First-principles data

We ran PBEsol on CoIn3Ni2 in No. 164 and found that its heat of formation is 0.0 eV atom⁻¹.
We ran r2SCAN on Ni2Ge in P4/nmm (+2% biaxial strain in the (001) plane) and found that its volume per atom is 12 Å^3/atom.
When Bi2P2ScTi3 in No. 156 (ordered P3m1 structure with 26% unlike-atom pairs) is calculated with r2SCAN, the volume per atom is 20 Å^3/atom.
When CdIrLi2 in No. 139 is calculated with PET-OMat-S (machine-learned potential), the bulk modulus is 73 GPa.
When Co4NiSi9W in No. 160 (-2.4% [1-100] uniaxial strain) is calculated with r²SCAN+rVV10, the density of electronic states g(E) within roughly 0.4 eV on either side of the Fermi level is 0.314 states/eV per atom.
We ran r²SCAN-L on Hf2N4Sc3 in No. 166 (+1% [0001] uniaxial strain) and found that its density of electronic states g(E) within roughly 0.2 eV on either side of the Fermi level is 0.331 states/eV per atom.
We ran MACE-MPA-0 (machine-learned potential) on Pb4S3Se2Sn in No. 139 and found that its volume per atom is 28 Å^3/atom.
When CaGe2P2 in No. 166 ((0001)-plane biaxial strain: -0.8%) is calculated with PET-MAD-S 1.6 (machine-learned potential), the energy difference ΔE with respect to the unstrained lattice is 0.903 meV per atom and the mean in-plane stress σ_∥ (positive = tensile) is -0.933 GPa.
When CoAgCu2Al6 in P3m1 is calculated with EAM (force field), the lowest optical-branch frequency at the BZ center (negative for an imaginary mode) is 37.90 1/cm.
We ran MEAM (force field) on Fe2MnNi in No. 123 and found that its G_Hill is 51.51 GPa, its modulus of elasticity (Hill average) is 139.7 GPa, its elastic tensor component C11 is 254.8 GPa, its elastic tensor component C12 is 96.09 GPa, its elastic tensor component C13 is 141.4 GPa and its elastic tensor component C33 is 194.2 GPa.
When Hf4Se8Te2Zr in No. 156 (at 4 gigapascals) is calculated with r²SCAN+rVV10, the volume per atom is 24 Å^3/atom.
We ran TM on CoNi6Cu5 in Immm and found that its magnetization M is 0.4 μ_B/atom.